Calculations on rhombohedral Zr2Se3 (zirconium selenide) (space group No. 166) with r2SCAN+D4, for the best-conducting or the mean polarisation yield a lowest plasmon resonance energy (max-conductivity or avg. polarization) of 19.04 eV.
Calculations on tetragonal LuThO3Cl (space group No. 129) with optB86b-vdW yield a formation energy per atom of -3.52 eV per atom.
With r2SCAN+rVV10, we obtain for α-sodium aluminum dioxide (space group No. 166) a formation energy per atom of -2.84 eV per atom. Experiment gives NaAlO2 (Pna21) a formation enthalpy of -1137.3 kJ/mol (298 K).
With r²SCAN, we obtain for NaSbF6 (space group P312) a net magnetic moment μ of 0.00 μ_B/atom.
With r²SCAN, we obtain for orthorhombic CsP2ON3 (space group No. 46) a net magnetic moment μ of 0.00 μ_B/atom.
Calculations on tetragonal BiThN (bismuth thorium nitride) (space group No. 129) (wavelength: 1064, thickness: 10) with r2SCAN, for the best-conducting or the mean polarisation yield a lowest plasmon resonance energy (max-conductivity or avg. polarization) of 14.13 eV.
With r²SCAN, we obtain for InPb2Bi (space group R-3m) a crystal density of 10.13 g/cm^3, a formation energy ΔE_cp relative to the most competing phases of 121 meV per atom, a cohesive energy E_c of 2.50 eV per atom and an electronic DOS g(E_F) of 0.59 per eV per atom.
Calculations on monoclinic Na3MoO3N (space group No. 8) with HSE06 yield a calculated bandgap energy of 4.98 eV.
With r2SCAN, for the best-conducting or the mean polarisation, we obtain for Zr3NbC2N2 (space group R-3m) a lowest plasmon resonance energy (max-conductivity or avg. polarization) of 2.35 eV.
With r2SCAN+rVV10, we obtain for monoclinic HfBr2Cl2 (space group No. 13) a formation energy per atom of -1.87 eV per atom.
Calculations on rhombohedral ScNb2B4C (space group No. 166) with r²SCAN yield an electronic DOS g(E_F) of 0.27 per eV per atom.
With r²SCAN, we obtain for rhombohedral RaPoO3 (space group No. 161) a formation energy per atom of -1.92 eV per atom.
With r²SCAN, we obtain for hexagonal SrPt2B (strontium platinum boride) (space group No. 180) an atomic volume of 17.4 Å³/atom.
With r2SCAN+rVV10, we obtain for orthorhombic BaMgHF3 (space group No. 36) (remark: without LO-TO splitting) a highest Γ-point phonon frequency of 1261 cm⁻¹.
Calculations on monoclinic Ba2MnCd3As4 (barium manganese cadmium arsenide) (space group No. 11) with r2SCAN+rVV10 yield a hole effective mass in the lightest direction of 0.31 m0, a m_h* along the heaviest direction of 0.97 m0, a hole DOS mass of 0.64 m0, a splitting between the top two valence bands at the VBM of 0.03 eV, a minimum VB1–VB2 splitting over states near the VBM of 0.00 eV and an absolute VBM offset between spin channels of 0.00 eV.
With r²SCAN, we obtain for CuAl(SO4)2 (space group C2/m) a crystal density of 3.13 g/cm^3, a formation energy ΔE_cp relative to the most competing phases of 44 meV per atom and a cohesive energy E_c of 4.70 eV per atom.